First-principles data

## tantalum vacancy in amorphous TaC, site-averaged
PBEsol on r2SCAN geometries results
remark: not checked against measurements; a learned potential made the glass; sites were chosen for an easy hop of the host's atom
barrier for a neighbouring Ta atom to hop in: 1.49 eV

## tantalum vacancy in amorphous Ru50Ta50, site-averaged
PBEsol on r2SCAN geometries results
remark: not checked against measurements; a learned potential made the glass; only 2 sites gave a value; sites were chosen for an easy hop of the host's atom
barrier for a neighbouring Ta atom to hop in: 0.74 eV

## tantalum vacancy in amorphous TaB2, site-averaged
r²SCAN results
remark: not checked against measurements; a learned potential made the glass; sites were chosen for an easy hop of the host's atom
barrier for a neighbouring Ta atom to hop in: 1.90 eV